First-principles data

La2RuAlO6 (space group R-3), -1.5% uniaxial strain along [0001], other dimensions held | DFT (PBEsol) | mean distance to the closest neighbouring atom: 2.005 Å | shortest O nearest-neighbour distance: 1.886 Å | longest O bond length in the first coordination shell: 2.024 Å
Au1 Sn4 (space group Ccce), at the lattice parameters of PdSn4 | DFT (PBEsol) | mean distance to the closest neighbouring atom: 2.812 Å | average of the 8 shortest interatomic distances from the Au site: 2.835 Å
HfTiN2 (space group P4/mmm), +1.5% shear strain between [110] and [001] | DFT (PBE) | mean distance to the closest neighbouring atom: 2.133 Å | shortest N nearest-neighbour distance: 2.041 Å | longest N bond length in the first coordination shell: 2.342 Å
ordered Ba0.5Sr0.5TiO3 (space group P4mm), +3% biaxial strain in (001), no Poisson relaxation | DFT (PBEsol) | mean distance to the closest neighbouring atom: 2.108 Å | shortest Sr nearest-neighbour distance: 2.732 Å | longest Sr bond length in the first coordination shell: 2.863 Å
ordered Ba0.5Sr0.5O (space group R-3m), [0001], [11-20] shear strain component = +1.5% | DFT (LDA) | mean distance to the closest neighbouring atom: 2.595 Å | shortest O nearest-neighbour distance: 2.565 Å | longest O bond length in the first coordination shell: 2.721 Å
N4 P1 Sc5 (space group I4/m), +2.25% biaxial strain in (001), no Poisson relaxation | DFT (PBE) | mean distance to the closest neighbouring atom: 2.236 Å | shortest P nearest-neighbour distance: 2.380 Å | longest P bond length in the first coordination shell: 2.568 Å
Fe3Ga (space group P63/mmc), on the lattice of Ru3Ga | DFT (PBE) | mean distance to the closest neighbouring atom: 2.582 Å | average of the 12 shortest interatomic distances from the Fe site: 2.698 Å
TiVO4 (space group Cmmm), +1% biaxial strain in the (010) plane, other dimensions held | DFT (PBEsol) | mean distance to the closest neighbouring atom: 1.929 Å | shortest Ti nearest-neighbour distance: 1.943 Å | longest Ti bond length in the first coordination shell: 2.001 Å
C1 Ge1 Sn1 V1 (space group P3m1), at the lattice parameters of GeTaCSn | DFT (PBEsol) | mean distance to the closest neighbouring atom: 2.150 Å | average distance from the V site to its first coordination shell: 1.910 Å
La2O2Te (space group I4/mmm), on the lattice of Gd2O2Te | DFT (PBEsol) | mean distance to the closest neighbouring atom: 2.519 Å | average of the 4 shortest interatomic distances from the La site: 2.309 Å
LiCaTiH6 (space group F-43m), on the lattice of LiSrTiH6 | DFT (PBE) | mean distance to the closest neighbouring atom: 1.970 Å | average of the 12 shortest interatomic distances from the Ca site: 2.713 Å
N3 Nb2 Ti1 (space group P4/mmm), [110], [001] shear strain component = +1.12% | DFT (PBEsol) | mean distance to the closest neighbouring atom: 2.140 Å | longest Ti bond length in the first coordination shell: 2.166 Å